Task: estimate the PBEsol result for Zr incorporated on the Ti sublattice in NbO4Ti in I-4m2 (1 out of 5) (remark: doubtful).
Answer: mean density of states in a window of roughly ±0.4 eV centred on EF 0.478 states/eV per atom and spin polarization around the Fermi energy 43.57 %

Task: estimate the r2SCAN result for Si7Sn5 in Cm.
Answer: mean density of states in a window of roughly ±0.4 eV centred on EF 0.059 states/eV per atom

Task: estimate the PBE result for GeSi3Ti4 in Fmmm.
Answer: mean density of states in a window of roughly ±0.4 eV centred on EF 0.641 states/eV per atom

Q: What does PBE give for an atomically thin sheet of Se4TaW (remark: doubtful)?
A: The mean density of states in a window of roughly ±0.4 eV centred on EF is 0.484 states/eV per atom.

Q: What does PBE give for AlCo3Pt2 in P2/m?
A: The mean density of states in a window of roughly ±0.4 eV centred on EF is 1.204 states/eV per atom, the spin polarization around the Fermi energy is -63.21 % and the maximum spin magnetic moment on a single atom is 1.620 μ_B.

Q: What does r2SCAN give for Nb3O8 in Cmmm (remark: doubtful)?
A: The mean density of states in a window of roughly ±0.4 eV centred on EF is 0.411 states/eV per atom.

Q: What does r2SCAN give for a neutral native Ni interstitial in Al5Cu2Ni2Pt in P3m1 (supercell of 30 atoms)?
A: The mean density of states in a window of roughly ±0.4 eV centred on EF is 0.311 states/eV per atom.

Q: What does r2SCAN give for Ga3AlN2As2 in Cmm2 (remark: doubtful)?
A: The mean density of states in a window of roughly ±0.4 eV centred on EF is 0.091 states/eV per atom.